Calculated properties

At the r2SCAN+rVV10 level, a surface O atom (bonded to 2 Zr, and to C of the adsorbate; 0.1 Å above the adsorbate-free surface's top heavy atom) beside intact adsorbed hexafluoroacetylacetone (enol) on clean monoclinic ZrO2(-111) surface (surface coverage 0.75 nm⁻²) (remark: at best metastable, as a reacted form is lower) shows a d_min(O–Zr) of 2.15 Å, a distance from O to its farthest bonded Zr neighbor of 2.26 Å and a r(O_surf–C_ads) of 1.39 Å.